DFT results

clean Mo(110), reaction Ru(EtCp)2 → C14H17Ru* + H* (by C-H scission; Ru(EtCp)2 = bis(ethylcyclopentadienyl)ruthenium) at a full inhibitor layer of acetic acid (bound by AcOH → C2H3O* + O* + ½ H2; 3.9 per nm²), less one molecule per cell,, 10 Pa gas pressure, 1.54 nm² cell / transition-state theory on r2SCAN+rVV10 (remark: not checked against measurements; with estimated vibrations) / Arrhenius parameter Ea for the rate constant from the adsorbed state at 250 °C: 0.68 eV / log10 A (s⁻¹), reaction from the adsorbed state, 250 °C: 12.9 / log10 of the first-order rate constant for reaction of the adsorbed species, in s⁻¹, at 250 °C: 6.3 / log10 kr (reverse reaction, kr in s⁻¹) at 250 °C: 10.9 / decadic logarithm of the reaction probability per incident molecule at 250 °C: -1.4
β-Si3N4(0001) with 6.0 OH and 6.0 NH per nm², reaction OH* + aniline → NHPh* + H2O, 1.50 nm² cell, gas at 10 Pa / transition-state theory on rev-vdW-DF2//r2SCAN+rVV10 (remark: this method missed its lab check on sticking probabilities; the slab has a lower form) / Arrhenius parameter Ea for the rate constant from the adsorbed state at 250 °C: 2.42 eV / log10 of the first-order rate constant for reaction of the adsorbed species, in s⁻¹, at 250 °C: -11.6 / log10 kr (reverse reaction, kr in s⁻¹) at 250 °C: -1.6 / decadic logarithm of the reaction probability per incident molecule at 250 °C: -23.1
amorphous SiO2 with 4.1 OH per nm², reaction O-H* + MoO2Br2 → O-MoO2Br* + HBr at a full inhibitor layer of (dimethylamino)trimethylsilane (bound by SiMe3(NMe2) + H* → SiC3H9* + C2H7N; 2.8 per nm²), less one molecule per cell,, 1.45 nm² cell, gas at 10 Pa / transition-state theory on r2SCAN+rVV10 (remark: not checked against measurements; one patch of a glass that a learned potential made; the slab has a lower form; with estimated vibrations) / Arrhenius parameter Ea for the rate constant from the adsorbed state at 400 °C: 0.66 eV / log10 A (s⁻¹), reaction from the adsorbed state, 400 °C: 12.7 / log10 of the first-order rate constant for reaction of the adsorbed species, in s⁻¹, at 400 °C: 7.7 / log10 kr (reverse reaction, kr in s⁻¹) at 400 °C: 9.1 / EA (Arrhenius) for volatile product desorption at 400 °C: 0.29 eV / base-10 logarithm of the Arrhenius A factor for release of the gaseous product from the surface, in s⁻¹, at 400 °C: 14.7
amorphous Al2O3 with 7.2 OH per nm², reaction O-H* + Ru(EtCp)2 → O-Ru(EtCp)* + EtCpH (Ru(EtCp)2 = bis(ethylcyclopentadienyl)ruthenium) at a full inhibitor layer of acetylacetone (enol) (bound by Hacac + OH* → C5H7O2* + H2O; 3.6 per nm²), less one molecule per cell,, 1.11 nm² cell, gas at 10 Pa / transition-state theory on rev-vdW-DF2//r2SCAN+rVV10 (remark: not checked against measurements; an unconfirmed saddle; one patch of a glass that a learned potential made; the slab has a lower form; with estimated vibrations) / Arrhenius parameter Ea for the rate constant from the adsorbed state at 250 °C: 2.83 eV / log10 of the first-order rate constant for reaction of the adsorbed species, in s⁻¹, at 250 °C: -15.4 / log10 kr (reverse reaction, kr in s⁻¹) at 250 °C: 10.7 / decadic logarithm of the reaction probability per incident molecule at 250 °C: -28.5
clean W(110), reaction MoCl5 → MoCl4* + Cl* at a full inhibitor layer of tris(dimethylamino)(methyl)silane (bound by SiMe(NMe2)3 → SiC5H15N2* + C2H6N*; 1.3 per nm²), 10 Pa gas pressure, 1.48 nm² cell / transition-state theory on r2SCAN+rVV10 (remark: not checked against measurements; the inhibitors move aside, over an unknown barrier; with estimated vibrations) / Arrhenius parameter Ea for the rate constant from the adsorbed state at 400 °C: 0.37 eV / log10 A (s⁻¹), reaction from the adsorbed state, 400 °C: 13.2 / log10 of the first-order rate constant for reaction of the adsorbed species, in s⁻¹, at 400 °C: 10.4 / log10 kr (reverse reaction, kr in s⁻¹) at 400 °C: 11.9 / log10(r_fwd / s⁻¹) per site at 400 °C, reverse reaction neglected: 4.1
bare Cu(111), reaction hexyne → C6H9* + H* (by C-H scission; hexyne = 3-hexyne), 0.88 nm² cell, gas at 10 Pa / transition-state theory on optB88-vdW//r2SCAN+rVV10 (remark: r2SCAN+rVV10 missed its lab check on sticking probabilities) / Arrhenius parameter Ea for the rate constant from the adsorbed state at 250 °C: 1.15 eV / log10 of the first-order rate constant for reaction of the adsorbed species, in s⁻¹, at 250 °C: 2.6 / log10 kr (reverse reaction, kr in s⁻¹) at 250 °C: 7.4 / decadic logarithm of the reaction probability per incident molecule at 250 °C: -3.4
amorphous TiO2 with 4.1 OH per nm², reaction O-H* + MoO2Cl2 → O-MoO2Cl* + HCl at a full inhibitor layer of trimethoxy(propyl)silane (bound by Si(nPr)(OMe)3 + H* → SiC5H13O2* + CH4O; 2.0 per nm²), 1.46 nm² cell, gas at 10 Pa / transition-state theory on optB88-vdW//r2SCAN+rVV10 (remark: not checked against measurements; from a constrained structure, not a true saddle; one patch of a glass that a learned potential made; the products lie above the transition state; with estimated vibrations) / Arrhenius parameter Ea for the rate constant from the adsorbed state at 400 °C: 0.65 eV / log10 of the first-order rate constant for reaction of the adsorbed species, in s⁻¹, at 400 °C: 8.3 / decadic logarithm of the reaction probability per incident molecule at 400 °C: -0.1
amorphous MoO3 surface bearing 4.1 OH groups per square nanometer, a model of the native oxide on Mo metal, reaction O-H* + MoO2Cl2 → O-MoO2Cl* + HCl at a full inhibitor layer of 3-hexyne (bound by hexyne + H* → C6H11*; 2.7 per nm²), 10 Pa gas pressure, 1.46 nm² cell / transition-state theory on optB88-vdW//r2SCAN+rVV10 (remark: not checked against measurements; from a constrained structure, not a true saddle; one patch of a glass that a learned potential made; the products lie above the transition state; with estimated vibrations) / Arrhenius parameter Ea for the rate constant from the adsorbed state at 400 °C: 0.81 eV / log10 of the first-order rate constant for reaction of the adsorbed species, in s⁻¹, at 400 °C: 7.1 / decadic logarithm of the reaction probability per incident molecule at 400 °C: -5.6